Calculated properties

We ran MACE-MPA-0 (machine-learned potential) on Co₂Pd₂Ni(110) in No. 107 (film thickness 5.5 Å) and found that its E_surf is 1.88 J m⁻².
When Ti₂C(100) in No. 62 (film thickness 14.9 Å) is calculated with DFT (PBEsol), the workfunction is 2.78 eV.